Computed values

RuNiGeSi(001) surface (space group P2_1), 13.9 Å thick | PET-OMat-S (machine-learned potential) | surface formation energy 1.75 J m⁻²
Mg2PCl(11-20) surface (space group P-6m2), 4.5 Å thick | LDA (remark: doubtful: it includes the strain energy of another functional's geometry) | surface formation energy 0.45 J m⁻²
YMnAs2 (space group P4/nmm), (100) surface, 5.8 Å film | r²SCAN (remark: doubtful: it includes the strain energy of another functional's geometry) | surface formation energy 1.28 J m⁻²
NiSi(110) surface (space group Pmmn), 11.0 Å thick | r²SCAN (remark: doubtful: it includes the strain energy of another functional's geometry) | surface formation energy 0.98 J m⁻²
half-Heusler NbFeSb(110) surface, 6.2 Å thick | PET-OMat-S (machine-learned potential) | surface formation energy 1.76 J m⁻²
BaCa2S3(11-20) surface (space group P-3m1), 6.2 Å thick | PET-OMat-S (machine-learned potential) | surface formation energy 0.78 J m⁻²
In2GaTe2Se(11-20) surface (space group P3m1), 6.3 Å thick | r²SCAN | surface formation energy 0.29 J m⁻²
RuRhAgAl (space group F-43m), (110) surface, 8.7 Å film | PBE | surface formation energy 1.50 J m⁻²